Task: estimate the DFT (r2SCAN) result for Na2Pd2Sb (C2/c, #15).
Answer: e-ph-limited resistivity at 300 K, minimised over current direction 17.37 μΩ-cm

Q: What does DFT (r2SCAN) give for La2Pd2In (P4/mbm, #127)?
A: The formation energy is -0.90 eV/atom.

Q: What does r2SCAN, for the best-conducting or the mean polarisation give for La3RhSn (Pnma, #62) (wavelength: 633, thickness: 10) (remark: above a zero of ε1 at 0.88 eV that is too damped to count)?
A: The lowest plasmon excitation energy (polarization-averaged or polarized along the best-conducting direction) is 11.30 eV.

Task: estimate the DFT (r2SCAN) result for cubic spinel CoFe2O4.
Answer: elastic shear modulus 68 GPa and Young's modulus E 180 GPa

Task: estimate the DFT (r2SCAN) result for the (10-2) surface of La2ZnRhO6 (P21/c).
Answer: E_surf 1.33 J m⁻²

Task: estimate the r2SCAN+rVV10 result for the (01-13) surface of LiSn2Te3 (P-3m1).
Answer: E_surf 0.38 J m⁻²

Q: What does Meep, on r2SCAN+rVV10 give for Hf2ZnN (Cmcm, #63)?
A: The contrast for dense lines and spaces on the mask is 97.3 % and the mask's best-focus shift between two pitches is 6.0 nm.

Q: What does DFT (r2SCAN) give for Y10Ge3Bi3 (P-62m)?
A: The atomic volume is 27.1 Å^3/atom.

Q: What does Meep, on r2SCAN give for Ba2NiReO6 (Fm-3m, #225)?
A: The contrast for dense lines and spaces on the mask is 99.9 % and the mask's best-focus shift between two pitches is 16.6 nm.

Task: estimate the a photodiode's simulation (drift-diffusion, with HSE06's gap and AMSET on r2SCAN's bands) result for Mg2GeO4 (Fd-3m, #227).
Answer: photodiode 3 dB bandwidth 11.46 GHz, η × f_3dB 11.46 GHz, saturation current density J_sat 870.7 A/cm² and QE at 193 nm 100 %

Task: estimate the rev-vdW-DF2 result for CaBi2Se4 (R-3m, #166).
Answer: atomic volume 28.3 Å^3/atom

Task: estimate the hybrid DFT (HSE06) result for HgZn3S4 (Pmn21, #31).
Answer: theoretical minimum vertical gap between the valence and conduction bands 2.39 eV, volumetric mass density 5.12 g/cm^3 and energy above the lowest-energy combination of other phases 8 meV per atom

Task: estimate the r2SCAN's bands fitted to HSE06's (with spin-orbit coupling) result for Mg3BN3 (P63cm, #185) (temperature: 900, bands: hse06, carriers: holes, doping: 19).
Answer: HSE06+SOC band gap of the bands used 2.55 eV

Task: estimate the DFT (r2SCAN) result for TmZr2Sn (Cmcm).
Answer: elastic shear modulus 48 GPa and Young's modulus E 120 GPa

Q: What does r2SCAN+U give for FeAl2O4 (I41/amd)?
A: The phonon mean free path at 50% cumulative lattice thermal conductivity at 300 K (BTE, r2SCAN+U) is 54.1 nm and the Γ_4ph/Γ_total of heat-carrying phonons at 300 K (r2SCAN+U, BTE) is 5.0 %.

Q: What does DFT (r2SCAN) give for Cu2ZnSiTe2S2 (Fmm2)?
A: The net spin moment is 0.00 μ_B/atom.